[DD-PBE0 on HSE06 geometries] ferroelectric orthorhombic HfO₂, (Sr_Hf + Sr_Hf) complex, charge -1, spin 1/2, about C1 symmetry, nucleus: Sr with 8 O at 2.33 to 2.96 Å, part of the defect, 2.33 Å from the atom with the most spin (remark: the electron may be partly the host's own; the isotropic part lacks core polarization): a_iso(⁸⁷Sr) = -18.9 MHz, b(⁸⁷Sr) (hyperfine convention A∥ = a + 2b) = -6.98 MHz
[DD-PBE0 on HSE06 geometries] tetragonal TiSrO₃ (I4/mcm), Co_Ti, charge +1, spin 1, about C1 symmetry, nucleus: Sr with 12 O at 2.66 to 2.87 Å, 3.33 Å from the atom with the most spin, mean of 3 alike (remark: a lower, rearranged state exists; some of the distortion may be the host's own; the isotropic part lacks core polarization): a_iso(⁸⁷Sr) = -0.91 MHz, b(⁸⁷Sr) (hyperfine convention A∥ = a + 2b) = -0.28 MHz